First-principles data

Compound & System & Theory & Remark & Cl(adsorbate)-Si(surface) bond distance [Å] & z coordinate relative to the highest non-hydrogen atom of the slab without adsorbate [Å] \\
\hline
H–Si(100)(2×1) with one Si–H bond per dimer atom & Cl atom (bonded to Si of the surface) of adsorbed atomic Cl, coverage 0.85 per nm² & r2SCAN+rVV10 & a bond of the surface opens & 2.08 & 1.9 \\
beta-Si$_{3}$N$_{4}$ (10$\bar{1}$0) (clean surface) & Cl atom (bonded to Si of the surface) of reacted SiH2Cl2 (split into ClH2Si (on N) and Cl (on Si)), coverage 0.76 per nm² & r2SCAN+rVV10 & other products may be lower & 2.04 & 2.5 \\